Simulation summary

Formula; Space group; Case; Method; Result
monoclinic ZrPt2NiSi4; No. 6; +2.4% strain applied along the [001] axis; DFT-PBE; "density of states within about 0.2 eV of the Fermi level 0.573 states/eV per atom; energy relative to the unstrained cell 2.287 meV/atom; uniaxial stress, positive in tension 1.656 GPa"
tetragonal RbLaIrO4; No. 107; -; BLYP; density of states within about 0.2 eV of the Fermi level 0.593 states/eV per atom
monoclinic ordered Co2Si0.75Ge0.25; No. 6; ferromagnetic; DFT-r2SCAN; "density of states within about 0.4 eV of the Fermi level 0.662 states/eV per atom; spin polarisation near the Fermi level -39.07 %; largest spin moment on one atom 1.151 μB"
trigonal Cu2ZnSiO4; No. 164; -; DFT-PBEsol; "density of states within about 0.2 eV of the Fermi level 0.321 states/eV per atom; spin polarisation near the Fermi level -18.86 %; largest spin moment on one atom 0.081 μB"
rhombohedral ordered Ge0.9Si0.1; No. 160; (0001) in-plane biaxial strain of -1.2%; Tersoff (force field); volume 21.9 Å³ per atom
monoclinic Ag2In2GeS6; No. 9; -; DFT-PBEsol; mean electron effective mass 0.18 electron masses
tetragonal SrCaVO4; No. 107; -2.4% axial strain along [001] at fixed cross-section; SevenNet-0 (machine-learned potential); "energy relative to the unstrained cell 4.728 meV/atom; uniaxial stress, positive in tension -4.896 GPa"
CoCuIr4O8; F-43m; -; DFT-r2SCAN; largest spin moment on one atom 2.561 μB